Simulation summary

- hydrogenated amorphous silicon, with 10% H (modelled as H12Si108), reaction Si-H + HBr → Si-Br + H2 of one molecule with one Si-H bond, at one 1.5 Å bond picked as typical, with the attacked Si bonded to H at 1.50, Si at 2.33, Si at 2.35 and Si at 2.48 Å, and the leaving H to 1 Si, at the transition state: r2SCAN+rVV10 (remark: a learned potential made the glass) Bader charge of the attacked Si 0.12 e, Bader charge of the leaving H -0.30 e, Bader charge of the molecule's Br -0.55 e, Bader charge of the transferred H 0.15 e
- the reaction Mo((CH3)3CN)2Cl2* → Mo((CH3)3CN)Cl2* + (CH3)3CN* on Mo(110) precovered with 2.3 (CH3)3CN per nm², 1.75 nm² cell: optB88-vdW//rev-vdW-DF2 (remark: the same calculation in rev-vdW-DF2 missed its lab check on clean surfaces' barriers; the barrier may be too high, as the path starts above the reactants' lowest state) energy of the transition state relative to the gas-phase reactant -1.90 eV, energy of the transition state less that on the clean surface, both relative to the gas 3.19 eV
- T-phase (P42/nmc) Hf0.5Zr0.5O2 (101) film with 6 layers of metal ions and vacuum on both sides, Miller indices for a 3.6 × 3.6 × 5.2 Å cell, alternating Hf and Zr planes, unpassivated, 1 Ca_Hf + 1 V_O per 45 Å² cell, dopants in the surface cation layer: r2SCAN+rVV10 (remark: this method missed its lab check; the doped film is only metastable; the doped film is only metastable with the dopants in the middle; includes a rearrangement of a face with the dopants in the middle) segregation energy from the film's middle (negative if favorable) -1.468 eV per Ca
- monoclinic HfO2, Sr(Hf)–V(O) complex, O sublattice position coordinated by 3 Hf atoms, mean separation 2.08 Å, total spin magnetization 1 μB (charge state +1), 0 μB (charge state 0): r2SCAN (remark: one charge is never the lowest (negative U); one charge would lose its carrier to a band) mass-weighted displacement ΔQ between the charge states (+1/0) 2.52 amu^½ Å, largest displacement of an atom between the charge states (+1/0) 0.25 Å
- zinc blende GaN with Ca on 25% of the cation sites and Sn on 25% of the cation sites, stress-free, one quasi-random Ga24Ca12Sn12N48 cell: r2SCAN+rVV10 volume per cation site 27.42 Å³
- gaseous ScCl3(NCMe), name: (acetonitrile)trichloroscandium: binary-encounter-Bethe (BEB) theory on G0W0 levels//ωB97X-D3(BJ) (remark: not checked against measurements) total electron-impact ionization cross section at 100 eV 19.7 Å², total electron-impact ionization cross section at 200 eV 15.4 Å², total electron-impact ionization cross section at 500 eV 8.92 Å², total electron-impact ionization cross section at 1000 eV 5.38 Å²
- the reaction Rh(acac)3* → Rh(CH3C(O)CHC(CH2)O)(acac)2* + H* on Rh(211) precovered with 0.6 CH3 per nm², 1.78 nm² cell, acac: acetylacetonate: harmonic transition-state theory on r2SCAN+rVV10//rev-vdW-DF2 (remark: the same calculation in rev-vdW-DF2 missed its lab check on clean surfaces' barriers; the slab's lower magnetic state isn't used; may be too fast, as any rise to the separated fragments isn't counted) log10 of the forward rate constant in s⁻¹ (200 °C) 10.8, log10 of the forward rate constant in s⁻¹ (300 °C) 10.9, log10 of the forward rate constant in s⁻¹ (400 °C) 11.0
- the second transition state in the aqueous cleavage of the Si-Br bond of Si(SiH3)3-Br (a cluster model of silicon after a halogen's etch) by water, 4 further explicit waters, in pure water, associative path; at this point: Si-Br breaks and H transfer: B3LYP-D4/C-PCM Si-Br distance (bond to the leaving group) 3.018 Å, magnitude of the imaginary frequency 599 cm-1
- Si, Au(Si)–Li(i) complex, q = 0, S = 1, approx. C3v: DD-PBE0 on HSE06 geometries (remark: the ground state is unsure) net spin on all the Au atoms 0.33 electrons, net spin on all the Li atoms 0.03 electrons, net spin on all the Si atoms 1.64 electrons
- amorphous Ta2O5 with 4.7 OH per nm², surface O atom (bonded to H and Ta, and to Ta of the adsorbate; level with the adsorbate-free surface's top heavy atom) beside the adsorbed product of the step O-H* + O-Ta(NMe2)4* → (O)2Ta(NMe2)3* + HNMe2 (earlier: Ta(NMe2)5 binds at O-H and loses NMe2 as HNMe2), coverage 0.79 per nm²: PBEsol ΔSCF on r2SCAN+rVV10 geometries (remark: its lab check passed, but had no case like this; one small patch, and a learned potential made the glass; the surface is metastable, as it has a lower form; the product may have lower forms) core-level O 1s binding energy (from the vacuum level of the adsorbate-free surface, calibrated to one measured line) 537.02 eV, core-level O 1s binding-energy shift (relative to the substrate's own line) 1.68 eV
- Al2O3 (amorphous, surface OH: 7.2 nm⁻²), band of the O-H stretch of OH bonded to two Al (the higher in wavenumber of 2 such; one mode per cell), 1.1 nm² per periodic cell: PBEsol (remark: not checked against measurements; one small patch, and a learned potential made the glass; rough, from few k-points) infrared intensity (per cell, summed over both in-plane directions) 26 km/mol
- elementary step SiH2I2* → SiH2I* + I* on the Si-precovered (7.6 per nm²) Si-terminated IrSi(011) surface, axes b < a < c, slab cell with a surface area of 1.57 nm²: harmonic transition-state theory on optB88-vdW//rev-vdW-DF2 (remark: the same calculation in rev-vdW-DF2 missed its lab check on clean surfaces' barriers; DFT didn't follow the whole path) log10 of the forward rate constant in s⁻¹ (200 °C) 11.1, log10 of the forward rate constant in s⁻¹ (300 °C) 11.3, log10 of the forward rate constant in s⁻¹ (400 °C) 11.5, log10 of the reaction probability per collision from the gas (300 °C) -0.2
- SiO2(101) (α-cristobalite, single SiOH: 4.9 nm⁻²), Cl atom (bonded to 2 Al) of intact adsorbed [AlMe2Cl]2, θ = 0.61 nm⁻²: r2SCAN ΔSCF on r2SCAN+rVV10 geometries (remark: its lab check passed, but had no case like this; partly dissociated, with a bond stretched by over 18%) core-level Cl 2p3/2 binding energy (from the vacuum level of the adsorbate-free surface, calibrated to one measured line) 205.30 eV
- a Ge vacancy near the interface of HfO2 on Ge(001), 7.5 Å into the Ge from interface 1, the upper (001) face of Ge against HfO2, at a site bonded to 4 Ge, Fermi level at the VBM of Ge, against Ge: HISS (remark: one site in one model; a nearby site is lower; a lower state of another sort isn't counted; not checked against measurements) formation energy (charge 0) 3.63 eV
- non-crystalline Ga2O3, O atom (bonded to 3 Ga; 3.78 Å from the defect) at an O vacancy (charge 0; the missing O was bonded to 3 Ga; nearest metals Ga at 1.4 Å, Ga at 1.5 Å, Ga at 2.3 Å, Ga at 3.3 Å and Ga at 3.3 Å): r2SCAN (remark: not checked against measurements; a learned potential made the glass; with the core hole its sign may differ) initial-state O 1s binding-energy shift (relative to its element's mean in the defect-free film) -0.85 eV, initial-state O 1s binding-energy shift (relative to the same atom without the defect) -0.58 eV
- transition structure for formation of SiBr3CH3 and Ga(CH3)2Br via gas-phase ligand exchange of SiBr4 with Ga(CH3)3, singlet reaction channel: ωB97X-D3(BJ) Si-Br distance (breaking bond) 2.29 Å, Si-Br Mayer bond order (breaking bond) 0.96, Ga-C distance (breaking bond) 2.10 Å, Ga-C Mayer bond order (breaking bond) 0.61, Si-C distance (forming bond) 2.38 Å, Si-C Mayer bond order (forming bond) 0.53